crystal	symmetry	functional	volume [Å³/atom]
Mg₂SnO₄ (magnesium orthostannate)	R3m, no. 160	r²SCAN	11
Sc2BiSb	P4/mmm	r2SCAN+rVV10	26